Simulation summary

Task: estimate the r2SCAN+rVV10 with HSE06 band edges result for tetragonal CaO2 (001) grown on orthorhombic CsCuO (100).
Answer: valence offset (film less substrate) -2.23 eV and conduction offset (film less substrate) 0.695 eV